DFT results

Within TASK, the (110) NbMnFeAl surface (F-43m, #216) (4.2 Å film) is found to have a work function of 4.06 eV.
PtBiSb (P213, #198) was studied in GGA-PBEsol, where its average DOS within approximately ±0.4 eV of the Fermi level equals 0.276 states/eV per atom.
Within RS-DDH, In3BiSb2S6 (Cm, #8) is found to have a calculated VBM–CBM gap of 0.89 eV.
Within vdW-DF-C09, Y8Co3IrPd2 (Pm) (remark: doubtful: it includes the strain energy of another functional's geometry) is found to have a formation energy per atom of -0.44 eV per atom.
Within r²SCAN, a neutral native Ge interstitial in YMn2Ge2 (I4/mmm, #139) (25-atom cell) is found to have an average DOS within approximately ±0.4 eV of the Fermi level of 0.506 states/eV per atom, a spin polarization around the Fermi energy of -36.48 %, a net spin magnetic moment per cell of 34.47 μB and a maximum spin magnetic moment on a single atom of 3.702 μB.
Within GGA-PBEsol, the (010) TlGeI3 surface (Pnma, #62) (4.3 Å film) is found to have an electron affinity (EA) of 3.42 eV.
the (110) Fe2Co3Pt5 surface (P4/mmm, #123) (3.8 Å film) was studied in HSE06 (remark: doubtful: the cells may be in different spin or electronic states, so their differences needn't come from the stated change), where its average DOS within approximately ±0.2 eV of the Fermi level equals 0.277 states/eV per atom, its spin polarization around the Fermi energy equals -25.67 % and its maximum spin magnetic moment on a single atom equals 3.620 μB.
Within HSE06, a neutral O vacancy (next to 3 Rh and 1 Zn) in MgRh3Zn2O8 (R-3m) (28-atom cell) (remark: doubtful: the run may have ended in a false, metastable or unconverged electronic or spin state) is found to have an average DOS within approximately ±0.4 eV of the Fermi level of 0.284 states/eV per atom.
Se substituting for P (next to 2 Al and 2 In) in InAl2P2Sb (Cm) (8.33% Se) was studied in r²SCAN, where its lattice parameter a equals 13.58 Å, its unit-cell parameter b equals 4.158 Å, its cell length c equals 5.851 Å, its avg. dopant–NN distance (4 neighbors) equals 2.634 Å and its change in average atomic volume equals 0.690 %.
A neutral native C interstitial in Ta4NbV3C4 (P3m1, #156) (48-atom cell) was studied in r²SCAN, where its largest displacement of a host atom equals 0.183 Å.
Within r²SCAN, Br on the I site (site 1 of 2) in a sheet of ZrI2 (1 in 24) is found to have an ionization potential of 4.31 eV.
the (10-10) YSc2Pd4In surface (R-3m, #166) (6.7 Å film) was studied in LDA (remark: doubtful: it includes the strain energy of another functional's geometry), where its γ_surf equals 1.65 J/m².
Within r²SCAN, the (0001) Ta2W2Mo surface (R-3m, #166) (13.7 Å film) is found to have a mean NN distance of 2.673 Å, an extent of the slab's atomic coordinates along the surface normal of 12.51 Å and a closest atom–atom distance of 2.581 Å.
the (0001) Au3Cu3Ga surface (P63/m, #176) (11.2 Å film) was studied in vdW-DF-cx, where its calculated VBM–CBM gap equals 0.00 eV.
Y3InS (Cmcm) was studied in GGA-PBEsol (remark: without LO-TO splitting), where its highest-frequency Γ mode without LO–TO splitting equals 349 cm⁻¹.
Pb2SnMgTeS3 (P-1, #2) was studied in GGA-PBEsol, where its formation energy per atom equals -0.61 eV per atom.
Within HSE06+D3, Sc8Se6Te3S3 (P2/m, #10) is found to have an atomic volume of 25.5 Å³/atom.
Within HSE06, the (001) TiMoSi4 surface (C2/m, #12) (21.2 Å film) is found to have a calculated VBM–CBM gap of 0.00 eV.
Within DD-r2SCANH, Cu substituting for Mg in MgIn2O4 (Imma) (1 in 4) is found to have a net spin magnetic moment per cell of 1 μB and a maximum spin magnetic moment on a single atom of 0.823 μB.
the (110) Mg2Zr2Ti surface (I4/mmm, #139) (6.4 Å film) was studied in LDA, where its average DOS within approximately ±0.2 eV of the Fermi level equals 1.395 states/eV per atom.
Within optB88-vdW, TaSn3S4Se4 (Pm, #6) is found to have an average DOS within approximately ±0.4 eV of the Fermi level of 0.244 states/eV per atom.
Sb on the Hg site (site 1 of 3) in MgCd3Hg3S7 (P1, #1) (1 in 6) was studied in HSE06, where its calculated largest spacing between adjacent energy levels near the Fermi level equals 1.204 eV and its calculated highest occupied to lowest unoccupied eigenvalue gap equals 0.000 eV.
Within r²SCAN, La5SnGe2 (Fmmm, #69) is found to have an average DOS within approximately ±0.4 eV of the Fermi level of 1.076 states/eV per atom.
A neutral native Cl interstitial in RbLiCl2 (P4/nmm, #129) (32-atom cell) was studied in DD-RSH-CAM, where its calculated highest occupied to lowest unoccupied eigenvalue gap equals 4.495 eV, its net spin magnetic moment per cell equals 1 μB and its maximum spin magnetic moment on a single atom equals 0.629 μB.